Crystal & Space group & Theory & Remark & net spin moment [μ_B/atom] \\
\hline
tetragonal Mn₂Fe₅Al & I4/mmm, no. 139 & PBEsol & doubtful & 1.20 \\
double perovskite Ba₂CuOsO₆ & - & PBEsol & - & 0.16 \\